hexagonal Zr5GaSn3 [P63/mcm, No. 193] by r2SCAN → bulk modulus 115 GPa
tetragonal FeRh3 [I4/mmm, No. 139] by r2SCAN → bulk modulus 242 GPa